DFT results

Q: What does HISS+SOC give for a (010)-oriented film of LaPTe (thickness: approx. 8 Å, indexing: ordered cell, substitution: Se for outermost Te)?
A: The calculated band gap is 0.42 eV.

Task: estimate the SCAN+rVV10 result for TiTaB3 (Cmcm) (remark: doubtful: it includes the strain energy of another functional's geometry).
Answer: energy of formation -0.97 eV/atom